Simulation summary

## V4Ru3Ge (Im-3m)
r2SCAN results
net magnetization: 0.69 μB per atom

## LiBeAs (#129)
PBE results
net magnetization: 0.00 μB per atom

## CsAg₂H₃ (#191)
r2SCAN results
net magnetization: 0.00 μB per atom

## RbKMnCl₅ (#129)
r2SCAN+U results
net magnetization: 0.00 μB per atom

## NiGaV₃Se₈ (#160)
r2SCAN results
remark: the magnetic order is undecided
net magnetization: 0.00 μB per atom

## Ba2AgFeO6 (Fm-3m)
r2SCAN+U results
net magnetization: 0.00 μB per atom

## HgCr2O4 (Fd-3m)
PBEsol results
net magnetization: 0.00 μB per atom

## RbKGdTaO₅ (#129)
r2SCAN results
net magnetization: 0.78 μB per atom

## LiMg2AlO4 (Cmmm)
r2SCAN results
net magnetization: 0.00 μB per atom

## LiLa₂NbO₆ (#148)
r2SCAN results
net magnetization: 0.00 μB per atom

## ScPd2Hg (Fm-3m)
r2SCAN results
net magnetization: 0.00 μB per atom

## LiAsTeS (#26)
r2SCAN+D4 results
net magnetization: 0.00 μB per atom

## ZnBe2MoN4 (I-42m)
r2SCANh results
net magnetization: 0.00 μB per atom

## Na₂Te₇ (#148)
r2SCAN+rVV10 results
net magnetization: 0.00 μB per atom

## Li₄Mn₃GeP₂ (#99)
r2SCAN results
net magnetization: 0.00 μB per atom

## AcGe (#63)
r2SCAN results
net magnetization: 0.00 μB per atom

## Cs₃LuBr₆ (#14)
r2SCAN+rVV10 results
net magnetization: 0.00 μB per atom

## Y₃Cu₄Si₄ (#71)
r2SCAN results
net magnetization: 0.00 μB per atom

## Ti₄SnC₂S (#187)
r2SCAN results
net magnetization: 0.00 μB per atom

## tellurium disulfide (#61)
r2SCAN+D4 results
net magnetization: 0.00 μB per atom

## CaIn2As2 (P63/mmc)
PBE results
net magnetization: 0.00 μB per atom

## LiCrMnGe (#216)
r2SCAN results
net magnetization: 0.06 μB per atom

## Ca₂CrMoO₆ (#14)
r2SCAN results
net magnetization: 0.20 μB per atom

## NaLuO2 (C2/m)
r2SCAN results
net magnetization: 0.00 μB per atom